CH₃CH₂CHCH₂* dissociation to CH₃CHCHCH₂* + H* at the (101̄5) surface of ruthenium was studied in harmonic transition-state theory on optB88-vdW//rev-vdW-DF2 (remark: the same calculation in rev-vdW-DF2 missed its lab check on barriers), where its log10(kf/s⁻¹) at 200 °C equals 12.3, its log10(kf/s⁻¹) at 300 °C equals 12.5, its log10(kf/s⁻¹) at 400 °C equals 12.7, its log10 kb (s⁻¹ per site, unit coverages) at 300 °C equals 6.2 and its log10 of the probability of reaction per surface impingement from the gas at 300 °C equals 0.0.